Computed values

4H-elemental silicon / DFT (LDA) / wavenumber of the lowest-lying optical phonon at the Brillouin zone centre (negative if imaginary) 84.86 cm-1